Compound & Method & Remark & Dielectric constant κ (static) \\
\hline
amorphous Zr75Ba14Al11 oxide & r2SCAN & a learned potential made the glass & 22.1 \\